compound  case  theory  remark  trap energy E_T − E_V for the -1/-2 transition, with respect to the Si₀.₅Ge₀.₅ valence band [eV]
a Ge vacancy near the interface of SiO2 on Si0.5Ge0.5(001) strained to Si  9.0 Å into the Si0.5Ge0.5 from interface 2, at a site bonded to 2 Ge + 2 Si  r2SCAN  one site in one model; a nearby site is lower; a lower state of another sort isn't counted; not converged with the cell's size; the same calculation in HSE06 missed its lab check  0.25